DFT results

a free-standing (111) film of 5 cation layers cut from monoclinic (P21/c) HfO2, with 3 HCl taken up on each face per 49 Å² cell / LDA on r²SCAN+rVV10 geometries (remark: not checked against measurements) / surface energy γ (mean of both faces, relative to the crystal and free HCl at 0 K): -0.15 J/m² / formation energy relative to monoclinic P21/c bulk and gas-phase HCl at 0 K: -45.2 meV per cation